Simulation summary

ScAg2In4 [#123] by PBEsol (remark: without LO-TO splitting) -> highest-frequency Γ mode without LO–TO splitting 213 cm^-1